First-principles data

compound	symmetry	system	method	remark	calculated bandgap [eV]
Sr₂NbN₃	#15	+2% biaxial strain in the (001) plane, other dimensions held	M08-HX	doubtful: the step to a band edge, which was taken from another method's bands, may not hold here	5.73
Ba₃Sn₅	#63	+1% biaxial strain in the (001) plane	PBEsol+D3	-	0.00